Computed values

When S substituting for Si (site 2 of 2) in B3Si [Imma] (1 in 8) is calculated with DFT-r2SCAN, the substitutional energy is -0.37 eV.
We ran DFT-HSE06 on C incorporated on the Se sublattice (CSe) in rhombohedral silver indium selenide (AgInSe2) [R-3m, rhombohedral] (3.85% C doping) and found that its calculated largest energy gap near the Fermi level is 0.440 eV and its calculated occupied-unoccupied gap is 0.000 eV. When undoped AgInSe2 (I-42d) is measured, the band gap is 1.18 eV.
We ran DFT-PBEsol on rhombohedral Zn4RuO6 [R-3c, rhombohedral] and found that its spin polarization P close to the Fermi level is -80.32 % and its highest spin moment of any atom is 1.441 Bohr magnetons.
We ran DFT-HSE06 on monoclinic Cs4CrSeS3 [Cm, monoclinic] and found that its ΔEf is -1.07 eV/atom.
We ran r²SCAN+SOC on Ca incorporated on the Sr sublattice (CaSr) in tetragonal Sr2Pt3AgAl4 [P-4m2, tetragonal] (1 out of 8) and found that its electronic density of states near the Fermi level (within about 0.4 eV) is 0.495 states/eV per atom.
When Ge incorporated on the Sb sublattice (GeSb) (site 1 of 2) in triclinic ordered InP0.75Sb0.25 [P1, triclinic] (1 out of 4) is calculated with DFT-r2SCAN, the a is 4.208 Å, the b-axis length is 7.428 Å, the cell length c is 14.70 Å, the mean dopant-site bond length (CN = 4) is 2.592 Å and the ΔV/V (per-atom volumes) is -1.551 %.
We ran AM05 on the (110) surface of orthorhombic Pd7SnP2 [Fmmm, orthorhombic] (5.9 Å slab) (remark: doubtful: it includes the strain energy of another functional's geometry) and found that its surface energy σ is 1.34 J/m^2.
We ran DFT-r2SCAN on the neutral Al vacancy (VAl) in tetragonal TiMo2Al2 [P4/mbm, tetragonal] (30 atoms per supercell) and found that its average outward movement of the atoms coordinating the defect site is -0.054 Å and its max. displacement of host atoms is 0.181 Å.
We ran GAM on the (010) surface of monoclinic SrYAuSe3 [P21/m, monoclinic] (8.2 Å slab) (remark: doubtful: it includes the strain energy of another functional's geometry) and found that its surface energy σ is 0.28 J/m^2.
We ran DFT-HSE06 on the (010) surface of monoclinic Sr2ScNbO6 [P21/c, monoclinic] (11.4 Å slab) and found that its ionization energy is 6.75 eV.
We ran DFT-r2SCAN on Co5Ga4Al [P4/mmm] and found that its ΔEf is -0.25 eV/atom.
We ran DFT-r2SCAN on the (11-20) surface of Nb2AuC [R3m] (7.8 Å film) and found that its surface energy σ is 2.32 J/m^2.
We ran DFT-PBEsol on As incorporated on the P sublattice (AsP) (3-fold site) in monoclinic BaP3 [C2/m, monoclinic] (1 out of 24) and found that its calculated largest energy gap near the Fermi level is 0.367 eV and its calculated occupied-unoccupied gap is 0.367 eV.
When a neutral O vacancy (site 1 of 3) in NiSe2O5 [C2/c] (32-atom cell, from the pure elements) is calculated with DFT-PBEsol, the defect formation energy is 1.62 eV.
When the (001) surface of triclinic AgCu3In [P-1, triclinic] (6.1 Å slab) is calculated with DFT-r2SCAN (remark: doubtful: it includes the strain energy of another functional's geometry), the surface energy σ is 0.99 J/m^2.
When orthorhombic SrMgZn2F8 [Cmmm, orthorhombic] is calculated with MACE-MPA-0 (machine-learned potential), the average volume per atom is 13.8 Å3/atom.
We ran DFT-PBEsol on the neutral Ge vacancy (VGe) (next to 6 Fe and 3 Mn) in hexagonal MnFeGe [P-62m, hexagonal] (27 atoms per supercell) and found that its electronic density of states near the Fermi level (within about 0.4 eV) is 0.884 states/eV per atom, its spin polarization P close to the Fermi level is -15.04 %, its net spin magnetic moment per cell is 42.76 Bohr magnetons and its highest spin moment of any atom is 2.877 Bohr magnetons.
When a neutral Ge vacancy in SrGeF6 [R-3] (32-atom cell) is calculated with DFT-HSE06, the calculated occupied-unoccupied gap is 3.577 eV, the net spin magnetic moment per cell is 2 Bohr magnetons and the highest spin moment of any atom is 0.791 Bohr magnetons.
We ran TM on monoclinic Ag2In2STe2Se [C2, monoclinic] (remark: doubtful: this method may have relaxed the cell to another structure than the given one) and found that its calculated Eg is 0.62 eV.
We ran r²SCAN+SOC on Cl substituting for S (site 2 of 2) in Y4AgSeS2 [P2/m] (1 in 8) (remark: doubtful: it includes the strain energy of another functional's geometry) and found that its substitutional energy is 1.71 eV.
We ran DFT-HSE06 on a neutral V vacancy (6-fold site) in V9W4 [R-3m] (52-atom cell, V-rich) (remark: doubtful: it includes the strain energy of another functional's geometry) and found that its defect formation energy is 2.88 eV.
We ran DFT-HSE06 on the (10-10) surface of Hf3Au2CuAl3 [P-62m] (5.8 Å film) and found that its calculated Eg is 0.00 eV.
When the neutral Ni vacancy (VNi) in monoclinic Sr2NiGe2 [C2/m, monoclinic] (30-atom cell, chemical potentials of the pure elements) is calculated with DFT-PBEsol, the defect formation energy is 1.22 eV.
We ran DFT-r2SCAN on La substituting for Sr in SrCoGa5 [P4/mmm] (1 in 4) and found that its electronic density of states near the Fermi level (within about 0.4 eV) is 0.369 states/eV per atom.